Relaxed structures from a DFT study of the aqueous cleavage of the Si-H bond of Si-H on the dimer of a nine-atom cage cut from Si(100) and capped with H (a cluster model of silicon) by water (helped by NH3); 3 further explicit waters

They can include metastable forms and fragments. Learned potentials proposed many of the starting structures.

The reactants' complex (25 H, 1 N, 4 O and 9 Si atoms, singlet), relaxed in B3LYP-D4 in a continuum of water:
39
pbc="F F F"
Si -2.382 2.736 1.633
Si -0.232 1.925 1.12
Si 0.104 2.081 -1.199
Si -1.521 0.569 -1.983
Si -3.534 1.785 -1.903
Si -4.051 1.644 0.384
Si -3.843 -0.676 0.684
Si -1.728 -1.063 -0.271
H -1.54 -2.46 -0.748
Si -0.194 -0.408 1.388
O 3.158 -3.228 1.26
N 3.718 1.324 1.019
O 3.846 -1.05 -0.392
O 1.226 -3.888 -0.587
O 1.724 -1.584 -1.972
H -2.434 4.199 1.356
H -2.65 2.545 3.086
H 0.793 2.643 1.928
H 1.488 1.665 -1.553
H -0.123 3.452 -1.73
H -1.218 -0.002 -3.323
H -3.364 3.181 -2.391
H -4.609 1.137 -2.705
H -5.396 2.181 0.733
H -3.9 -1.1 2.109
H -4.924 -1.382 -0.058
H 1.172 -0.933 1.137
H -0.628 -0.85 2.742
H 2.445 -3.545 0.651
H 3.808 -3.946 1.28
H 3.314 2.079 0.461
H 3.15 1.249 1.865
H 4.643 1.643 1.315
H 3.786 -0.197 0.134
H 3.692 -1.775 0.254
H 0.315 -3.857 -0.257
H 1.325 -3.076 -1.147
H 2.044 -1.701 -2.879
H 2.523 -1.313 -1.443

The products' complex (25 H, 1 N, 4 O and 9 Si atoms, singlet), relaxed in B3LYP-D4 in a continuum of water:
39
pbc="F F F"
Si 0.446 -3.778 -2.347
Si -0.262 -1.828 -3.456
Si 1.475 -0.248 -3.428
Si 1.651 0.167 -1.12
Si 2.89 -1.658 -0.306
Si 1.215 -3.298 -0.177
Si -0.433 -2.095 0.986
Si -0.563 -0.064 -0.232
H 1.516 1.076 2.246
Si -1.834 -0.686 -2.133
O 0.256 3.473 0.745
N -1.343 1.289 3.236
O 0.168 3.703 3.463
O -3.574 2.093 0.061
O -1.115 1.218 0.59
H -0.686 -4.745 -2.271
H 1.533 -4.432 -3.131
H -0.745 -2.168 -4.825
H 1.049 0.969 -4.177
H 2.744 -0.735 -4.037
H 2.285 1.482 -0.814
H 4.024 -2.034 -1.196
H 3.444 -1.396 1.052
H 1.649 -4.554 0.499
H 0.022 -1.878 2.391
H -1.732 -2.824 1.053
H -2.32 0.503 -2.893
H -3.025 -1.519 -1.804
H 2.017 0.614 2.582
H 1.147 3.296 0.409
H -0.845 2.165 3.503
H -1.284 1.196 2.165
H -0.895 0.485 3.686
H 0.246 3.712 2.473
H -2.644 1.769 0.232
H -2.321 1.338 3.539
H -3.6 2.277 -0.889
H -0.321 4.509 3.686
H -0.239 2.604 0.64

An intermediate (25 H, 1 N, 4 O and 9 Si atoms, singlet), relaxed in B3LYP-D4 in a continuum of water:
39
pbc="F F F"
Si 0.081 3.396 2.329
Si -1.958 3.644 1.195
Si -1.544 3.99 -1.088
Si -0.597 1.929 -1.706
Si 1.594 2.086 -0.857
Si 1.275 1.591 1.414
Si -0.038 -0.368 1.331
Si -1.431 0.045 -0.518
H -2.691 -0.676 -0.885
Si -2.907 1.508 0.971
O 2.854 -3.625 0.536
N 2.178 -1.977 -1.65
O -1.062 -3.681 -0.896
O -0.438 -1.145 -1.592
O 0.4 -4.598 1.2
H 0.919 4.628 2.261
H -0.181 3.14 3.777
H -2.743 4.762 1.804
H -0.632 5.124 -1.418
H -2.834 4.253 -1.793
H -0.555 1.734 -3.188
H 2.206 3.431 -1.064
H 2.508 1.093 -1.492
H 2.557 1.394 2.155
H -0.788 -0.551 2.606
H 0.896 -1.527 1.218
H -3.305 1.01 2.335
H -4.234 1.769 0.304
H 3.16 -3.09 1.285
H 2.417 -2.565 -0.815
H 2.297 -2.536 -2.501
H 2.817 -1.177 -1.694
H 1.985 -4.003 0.831
H -0.846 -2.74 -1.147
H -2.017 -3.685 -0.734
H -0.707 -1.114 -2.525
H 1.18 -1.627 -1.599
H 0.353 -5.565 1.161
H -0.168 -4.279 0.451

An intermediate (25 H, 1 N, 4 O and 9 Si atoms, singlet), relaxed in B3LYP-D4 in a continuum of water:
39
pbc="F F F"
Si -0.913 -3.44 -2.688
Si -0.369 -1.184 -3.061
Si -1.661 0.165 -1.638
Si -0.844 -0.495 0.466
Si -1.955 -2.524 0.896
Si -0.696 -4.009 -0.417
Si 1.462 -3.445 0.324
Si 1.442 -1.098 0.117
H 2.337 1.951 1.417
Si 1.765 -0.719 -2.193
O 0.992 2.093 3.492
N 1.098 3.164 -0.467
O -1.534 2.979 3.03
O -1.501 3.769 0.422
O 2.529 -0.379 1.134
H -0.019 -4.311 -3.503
H -2.312 -3.693 -3.135
H -0.517 -0.85 -4.506
H -1.379 1.601 -1.92
H -3.128 -0.051 -1.774
H -1.05 0.523 1.531
H -1.851 -2.918 2.33
H -3.399 -2.479 0.534
H -1.042 -5.444 -0.208
H 1.626 -3.868 1.745
H 2.545 -4.081 -0.475
H 2.844 -1.559 -2.785
H 2.094 0.71 -2.472
H -0.616 2.645 3.209
H -2.164 3.253 -0.061
H 0.115 3.372 -0.162
H 1.587 4.041 -0.674
H 1.618 2.644 0.313
H 1.083 2.585 -1.313
H 1.485 2.687 4.079
H -1.562 3.456 1.362
H 1.548 2.043 2.652
H -2.107 2.206 3.148
H 2.451 0.655 1.253
